Calculated properties

compound & symmetry & case & functional & remark & result \\
\hline
FeCoPt4Ni4 & P4mm, #99 & (110) slab, t_film = 3.8 Å & HSE06 & doubtful & spin polarization near the Fermi level -12.57 % \\
Fe5Co3 & I4/mmm & (100) surface, 4.0 Å film & r2SCAN & doubtful & spin polarization near the Fermi level -47.15 % \\
NiAl2O4 & Fd-3m & Mg substituting for Ni, 1 in 4 & r2SCAN & - & spin polarization near the Fermi level -100 %; net spin magnetic moment per cell 6 μB; largest local spin magnetic moment μ_spin 1.678 μB \\
CrPd2Au6 & C2/m, #12 & (010) slab, t_film = 6.0 Å & WC & not the ground state; doubtful & spin polarization near the Fermi level 31.71 % \\